{"compound": "Mn₂CoNiSi₂", "space_group": "Pmc2₁", "system": "1 + 1 superlattice", "method": "PBEsol", "energy of formation [eV per atom]": -0.5}
{"compound": "ScTi₃P₂", "space_group": "I4mm", "method": "LAK", "remark": "doubtful: it includes the strain energy of another functional's geometry", "energy of formation [eV per atom]": -1.1}
{"compound": "YPtGe₂", "space_group": "Cmcm", "method": "PET-OMAD-S (machine-learned potential)", "highest zone-centre vibration of the computed cell [cm⁻¹]": 268.6}
{"compound": "HfIrSi", "space_group": "Pnma", "method": "HISS", "volume [Å³ per atom]": 15}
{"compound": "Ta₂W", "space_group": "P4/mmm", "method": "r2SCAN", "density [g/cm³]": 17.54, "mean distance to the nearest neighbour [Å]": 2.795, "lattice constant a [Å]": 3.242, "lattice constant c [Å]": 9.829, "mean distance from W to its 8 nearest neighbours [Å]": 2.792}
{"compound": "InAl₂PSb₂", "space_group": "Imm2", "method": "PET-OMat-S (machine-learned potential)", "energy of formation [eV per atom]": -0.2}
{"compound": "AgPtCu₂", "space_group": "P2/c", "system": "4 + 4 superlattice", "method": "EAM (force field)", "volume [Å³ per atom]": 14}
{"compound": "Au₂InSn", "space_group": "P6̄m2", "system": "3 + 3 superlattice", "method": "r2SCAN", "energy of formation [eV per atom]": -0.2}
{"compound": "ordered CaHf₀.₅Ti₀.₅Sb₂", "space_group": "P2/m", "system": "1 + 1 superlattice", "method": "r2SCAN", "volume [Å³ per atom]": 27}
{"compound": "InSb", "space_group": "P4/nmm", "method": "HSE06", "computed band gap [eV]": 0.0, "measured": "InSb (ZnS type, F-43m): band gap = 0.17 eV (298 K)"}
{"compound": "Ga₂GeTe", "space_group": "R3̄m", "method": "LDA", "density of states within about 0.4 eV of the Fermi level [states/eV per atom]": 0.477}
{"compound": "MgLaGa₄", "space_group": "F4̄3m", "method": "r2SCAN", "density [g/cm³]": 5.958, "mean distance to the nearest neighbour [Å]": 2.951, "lattice constant a [Å]": 7.899, "mean distance from Mg to its 16 nearest neighbours [Å]": 3.311}
{"compound": "MgCdScN", "space_group": "P2/m", "system": "1 + 1 superlattice", "method": "r2SCAN+D3(BJ)", "volume [Å³ per atom]": 18}
{"compound": "BiTeSe", "space_group": "C2/m", "method": "PBEsol", "energy of formation [eV per atom]": -0.2}
{"compound": "CrFeSiGe", "space_group": "P4/nmm", "system": "1 + 1 superlattice", "method": "MACE-MPA-0 (machine-learned potential)", "shear modulus (Hill average) [GPa]": 46.43, "Young's modulus (Hill average) [GPa]": 125.2, "Poisson's ratio (Hill average)": 0.348, "longitudinal speed of sound in a polycrystal [km/s]": 5.246, "transverse speed of sound in a polycrystal [km/s]": 2.531, "elastic Debye temperature [K]": 370.5}
{"compound": "LiPdAu", "space_group": "Imma", "system": "1 + 1 superlattice", "method": "PBEsol", "volume [Å³ per atom]": 17}
{"compound": "InGa₂AsPSb", "space_group": "Pmn2₁", "system": "2 + 2 superlattice", "method": "r2SCAN", "density [g/cm³]": 5.230, "mean distance to the nearest neighbour [Å]": 2.479, "lattice constant a [Å]": 12.56, "lattice constant b [Å]": 8.287, "lattice constant c [Å]": 5.880, "mean distance from As to its 4 nearest neighbours [Å]": 2.524}
{"compound": "Ti₂GaC", "space_group": "R3m", "method": "SevenNet-0 (machine-learned potential)", "bulk modulus [GPa]": 145}
{"compound": "SrRhNiSb₂", "space_group": "P4/nmm", "method": "SevenNet-l3i5 (machine-learned potential)", "energy of formation [eV per atom]": -0.6}
{"compound": "ordered TiSe₀.₅S₀.₅", "space_group": "P6̄m2", "system": "3 + 3 superlattice", "method": "r2SCAN", "density of states within about 0.4 eV of the Fermi level [states/eV per atom]": 0.649}
{"compound": "Ti₂CdAu", "space_group": "P2₁/m", "system": "2 + 2 superlattice", "method": "BLYP", "remark": "doubtful: it includes the strain energy of another functional's geometry", "energy of formation [eV per atom]": -0.2}
{"compound": "Co₃Cu", "space_group": "Imm2", "method": "r2SCAN-L", "net moment [μB per atom]": 1.2}
{"compound": "L12 Pt3Ga", "space_group": "Pm-3m", "method": "optPBE-vdW", "computed band gap [eV]": 0.0}
{"compound": "BaLaCuSe₃", "space_group": "P2₁/m", "method": "r2SCAN", "energy of formation [eV per atom]": -1.9}